ωB97M-V/SMD//B3LYP-D4 predicts that Si–C bond cleavage in the SiC or SiCO cluster model Si(OH)₃-C(SiH₃)₃ by OH⁻ in aqueous solution (microsolvated by 3 extra waters, 1 mol/L etchant, associative route) (remark: this method missed its lab check) has an activation free energy at 25 °C (largest rise from the reactants or any earlier minimum) of 63.4 kJ/mol, a log10 of the pseudo-first-order Eyring rate constant per bond in s⁻¹ at 25 °C and 1 mol/L etchant of 1.7 and a per-bond log_10(k_TST/L mol⁻¹ s⁻¹) at 25 °C in the dilute limit of 5.1.
LC-ωPBE-D3(BJ)/SMD//B3LYP-D4 gives the aqueous oxidation of the Si-Si bond of SiH2-Si on an edge of a ten-atom cage cut from silicon and capped with H, as on a (100) face (a cluster model of silicon) by H2O2 (3 further explicit waters, etchant at 1 mol/L, multistep oxidation) (remark: this method missed its lab check; a lower path may exist) an activation free energy at 25 °C (largest rise from the reactants or any earlier minimum) of 149.6 kJ/mol and a log10 of the pseudo-first-order Eyring rate constant per bond in s⁻¹ at 25 °C and 1 mol/L etchant of -13.4.